{"formula": "orthorhombic SnAg2Cu3", "sg": "Amm2, no. 38", "case": "uniaxial [100] strain of +3.6%", "xc": "PET-OMat-S (machine-learned potential)", "strain energy [meV atom⁻¹]": 2.705, "applied uniaxial stress (σ > 0 for tension) [GPa]": 1.890}